Computed values

CsZnAs [C2/m], silicon at the arsenic position, 1 in 12 by DFT-r2SCAN (remark: doubtful) => total magnetization of the cell 0.333 Bohr magnetons, largest atomic spin magnetic moment 0.040 Bohr magnetons
Rb3BiF6 [R3], neutral missing rubidium atom (site 3 of 3), 30-atom cell by DFT-PBEsol => total magnetization of the cell 1 Bohr magnetons, largest atomic spin magnetic moment 0.167 Bohr magnetons
CsRb2MgBr5 [Immm], calcium at the rubidium position, 1 in 8 by DD-r2SCANH (remark: doubtful) => total magnetization of the cell 1 Bohr magnetons
ScIn2AlN4 [P2/m], neutral missing indium atom (site 1 of 2), 32-atom cell by DFT-PBEsol (remark: doubtful: the moment doesn't fit the electron count, so bands are partly filled on this k-mesh) => total magnetization of the cell 0.759 Bohr magnetons, largest atomic spin magnetic moment 0.107 Bohr magnetons
karrooite (MgTi2O5) [Cmcm], Cu substituting for Mg, 1 in 6 by DFT-PBEsol => total magnetization of the cell 1 Bohr magnetons, largest atomic spin magnetic moment 0.599 Bohr magnetons
KLaO2 [P6_3/mmc], strontium at the potassium position, 1 in 8 by DFT-PBEsol (remark: doubtful) => total magnetization of the cell 0.221 Bohr magnetons, largest atomic spin magnetic moment 0.010 Bohr magnetons
Pb2FeNbO6 [I4/mmm], tin at the lead position, 1 in 6 by HSE12s (remark: not the ground state) => total magnetization of the cell 15 Bohr magnetons, largest atomic spin magnetic moment 4.296 Bohr magnetons
Ga2SnI6 [R3], indium at the tin position, 1 in 4 by r2SCAN+D3(BJ) => total magnetization of the cell 1 Bohr magnetons, largest atomic spin magnetic moment 0.332 Bohr magnetons